FeCrN2 (space group P-4m2, #115) by PET-OMat-S (machine-learned potential) → compression modulus 198 GPa
ordered Sc0.5In0.5N (space group R-3m, #166), +1.5% uniaxial strain along [1-100] by GGA-PBE (remark: doubtful) → me* 0.71 m₀
ordered MgSn0.5Si0.5O3 (space group R3, #146), +1.5% biaxial strain in the (10-10) plane by vdW-DF-C09 → theoretical bandgap 3.15 eV
AlCr4GeC2 (space group P-6m2, #187) by LAK → DOS within ~0.2 eV of EF 0.752 states/eV per atom